ZnCd5Se3STe2 [Cm] was studied in HSE06, where its density equals 5.423 g/cm³, its mean distance to the nearest neighbour equals 2.595 Å, its lattice constant a equals 16.11 Å, its lattice constant b equals 4.361 Å, its lattice constant c equals 10.40 Å and its β of the conventional cell equals 105.3 °.

MoNb3C2N2 [P4/mmm] was studied in r²SCAN, where its density equals 8.218 g/cm³, its mean distance to the nearest neighbour equals 2.202 Å, its lattice constant a equals 4.403 Å, its lattice constant c equals 4.446 Å and its mean distance from the Mo site to its 6 nearest neighbours equals 2.209 Å.

LaY4Ta2O12 [Cm] was studied in r²SCAN, where its density equals 6.630 g/cm³, its mean distance to the nearest neighbour equals 2.140 Å, its lattice constant a equals 12.46 Å, its lattice constant b equals 5.914 Å, its lattice constant c equals 7.451 Å and its β of the conventional cell equals 106.9 °.

Within r²SCAN, MgO [P63/m] is found to have a density of 2.363 g/cm³, a mean distance to the nearest neighbour of 1.921 Å, a lattice constant a of 7.634 Å, a lattice constant c of 3.367 Å and a mean distance from the Mg site to its 4 nearest neighbours of 1.972 Å. Experiment gives MgO (periclase, Fm-3m) a density of 3.5 g/cm³.